Computed values

With PBEsol, we obtain for delafossite CoPtO2 (uniaxial strain ε = +2% along [0001]) (remark: doubtful) a density of states within about 0.2 eV of the Fermi level of 0.190 states/eV per atom.
Calculations on rhombohedral Hg4Sb in R-3m (lattice parameters set to Hg4As values) with PBEsol yield a density of states within about 0.2 eV of the Fermi level of 0.424 states/eV per atom.
With rSCAN, we obtain for FeCoNi2B4 in Pm a density of states within about 0.2 eV of the Fermi level of 0.386 states/eV per atom.
Calculations on rhombohedral bismuth iron oxide (BiFeO3) in R3c (spin-unpolarized) with PBEsol yield a density of states within about 0.2 eV of the Fermi level of 1.029 states/eV per atom and an energy relative to the ferromagnetic start of 299.5 meV per Fe atom.
With r2SCAN+rVV10, we obtain for orthorhombic Ti4CN3 in Cmmm ((001) plane strained biaxially by +1%) a density of states within about 0.2 eV of the Fermi level of 0.357 states/eV per atom.
Calculations on trigonal In3Ni2 in P-3m1 (lattice parameters set to Pd2In3 values) with PBE yield a density of states within about 0.2 eV of the Fermi level of 0.373 states/eV per atom.
Calculations on tetragonal CdTlAg4La2 in P4/mmm (under +1.8% shear between [001] and [110]) with vdW-DF-cx yield a density of states within about 0.2 eV of the Fermi level of 0.691 states/eV per atom.
Calculations on orthorhombic TaZrGe2 in Pmmm with r²SCAN yield a density of states within about 0.2 eV of the Fermi level of 0.479 states/eV per atom and a mean Fermi velocity of 6.137 10⁵ m/s.